## amorphous gallium zinc oxide with an atomic Ga:Zn ratio of 5:1, Ga atom (bonded to 4 O; 3.73 Å from the defect) at an O vacancy (charge 0; the missing O was bonded to 3 Ga; nearest metals Ga at 1.6 Å, Ga at 1.6 Å, Ga at 2.9 Å, Zn at 3.7 Å and Ga at 3.7 Å)
LAK on r2SCAN geometries results
remark: such values missed their lab check; a learned potential made the glass
⁷¹Ga QCC (C_Q): 10.5 MHz

## amorphous indium gallium oxide with an atomic In:Ga ratio of 1:5, Ga atom (bonded to 4 O; 3.83 Å from the defect) at an O vacancy with one H 2.2 Å away (charge -1; as H on metal; the missing O was bonded to 3 Ga; the metals nearest to the vacant site are Ga at 1.5 Å, Ga at 1.6 Å, Ga at 2.2 Å, In at 3.2 Å and Ga at 3.4 Å)
DFT-r2SCAN results
remark: such values missed their lab check; a learned potential made the glass; metals trap two of the electrons, and in HSE06 such forms are almost never as stable as charge +1
⁷¹Ga QCC (C_Q): 18.6 MHz
η (EFG): 0.14

## Ga2O3 in the amorphous phase, Ga atom (bonded to 4 O at 1.79 to 1.91 Å), pristine, quenched model 6
DFT-r2SCAN results
remark: such values missed their lab check; a learned potential made the glass; the sign means little, as η is near 1
⁷¹Ga QCC (C_Q): -19.8 MHz
η (EFG): 0.92

## amorphous multicomponent oxide with In, Ga and Zn cations in a mole ratio of 3:2:1, Ga atom (bonded to 4 O; 3.79 Å from the defect) at interstitial H (charge -1; as a hydroxyl; nearest metals Ga at 2.4 Å, In at 2.8 Å, In at 3.0 Å, In at 3.2 Å and Ga at 3.2 Å)
HSE06 on r2SCAN geometries results
remark: such values missed their lab check; a learned potential made the glass; it may ionize in a larger cell; metals trap two of the electrons, and in HSE06 such forms are almost never as stable as charge +1; includes a lasting rearrangement of the glass
⁷¹Ga QCC (C_Q): 18.4 MHz

## amorphous multicomponent oxide with In, Ga and Zn cations in a mole ratio of 1:4:1, Ga atom (bonded to 4 O at 1.82 to 1.88 Å) (the 2nd highest in coupling of 3 such), pristine, quenched model 6
DFT-r2SCAN results
remark: such values missed their lab check; a learned potential made the glass; the sign means little, as η is near 1
⁷¹Ga QCC (C_Q): 11.8 MHz
η (EFG): 0.92

## amorphous indium gallium oxide with an atomic In:Ga ratio of 1:2, Ga atom (bonded to 4 O at 1.86 to 1.94 Å), pristine, quenched model 6
DFT-r2SCAN results
remark: such values missed their lab check; a learned potential made the glass
⁷¹Ga QCC (C_Q): 15.4 MHz
η (EFG): 0.75

## amorphous In-Ga-Zn oxide (In:Ga:Zn = 1:3:6), Ga atom (bonded to 4 O; 3.59 Å from the defect) at an O vacancy (charge 0; the missing O was bonded to 4 Zn; nearest metals Zn at 1.6 Å, Zn at 1.8 Å, Zn at 1.8 Å, Zn at 2.9 Å and Zn at 3.1 Å)
DFT-r2SCAN results
remark: such values missed their lab check; a learned potential made the glass
⁷¹Ga QCC (C_Q): 16.7 MHz
η (EFG): 0.41

## amorphous gallium zinc oxide with an atomic Ga:Zn ratio of 2:1, Ga atom (bonded to 5 O; 4.00 Å from the defect) at interstitial H (charge -1; as a hydroxyl; nearest metals Zn at 2.3 Å, Ga at 2.4 Å, Ga at 2.5 Å, Zn at 2.6 Å and Ga at 3.3 Å)
LAK on r2SCAN geometries results
remark: such values missed their lab check; a learned potential made the glass; it may ionize in a larger cell; metals trap two of the electrons
⁷¹Ga QCC (C_Q): 9.9 MHz

## amorphous multicomponent oxide with In, Ga and Zn cations in a mole ratio of 2:3:1, Ga atom (neighbours O at 1.80, 1.81, 1.89 and 1.90 Å; nearest metal Ga at 3.02 Å; 3.24 Å from the defect) at interstitial H (charge +1; as a hydroxyl; nearest metals Ga at 2.6 Å, In at 2.7 Å, In at 2.7 Å, Zn at 3.2 Å and Ga at 3.2 Å)
LAK on r2SCAN geometries results
remark: such values missed their lab check; a learned potential made the glass; includes a lasting rearrangement of the glass
⁷¹Ga QCC (C_Q): 22.7 MHz
η (EFG): 0.66

## amorphous indium gallium oxide with an atomic In:Ga ratio of 2:1, Ga atom (bonded to 4 O at 1.81 to 1.95 Å), pristine, quenched model 3
DFT-r2SCAN results
remark: such values missed their lab check; a learned potential made the glass
⁷¹Ga QCC (C_Q): -10.7 MHz
η (EFG): 0.77

## amorphous gallium zinc oxide with an atomic Ga:Zn ratio of 1:2, Ga atom (with a share of the trapped electrons; neighbours O at 1.87, 1.91 and 1.98 Å; nearest metal Zn at 2.37 Å; 2.91 Å from the defect) at interstitial H (charge -1; as a hydroxyl; nearest metals Zn at 2.3 Å, Zn at 2.4 Å, Zn at 2.4 Å, Zn at 2.7 Å and Ga at 2.9 Å)
DFT-r2SCAN results
remark: such values missed their lab check; a learned potential made the glass; it may ionize in a larger cell; metals trap two of the electrons, and in HSE06 such forms are almost never as stable as charge +1; includes a lasting rearrangement of the glass
⁷¹Ga QCC (C_Q): 15.8 MHz
η (EFG): 0.71

## amorphous gallium zinc oxide with an atomic Ga:Zn ratio of 1:1, Ga atom (bonded to 4 O; 3.82 Å from the defect) at an O vacancy (charge 0; the missing O was bonded to 2 Ga and 1 Zn; nearest metals Ga at 1.2 Å, Ga at 1.6 Å, Zn at 2.1 Å, Zn at 2.8 Å and Ga at 3.2 Å)
LAK on r2SCAN geometries results
remark: such values missed their lab check; a learned potential made the glass; the sign means little, as η is near 1
⁷¹Ga QCC (C_Q): 20.0 MHz

## a-InGaZnO4 at a low density of 5.53 g/cm³, Ga atom (bonded to 4 O; to 5 O without the defect; 2.44 Å from the defect) at an O vacancy with one H 4.3 Å away (charge +1; as H on metal; the missing O was bonded to 3 Ga and 1 Zn; the metals nearest to the vacant site are Ga at 2.1 Å, Zn at 2.2 Å, Ga at 2.4 Å, Ga at 2.5 Å and Ga at 3.1 Å)
LAK on r2SCAN geometries results
remark: such values missed their lab check; a learned potential made the glass; the structure isn't a minimum in HSE06
⁷¹Ga QCC (C_Q): -16.0 MHz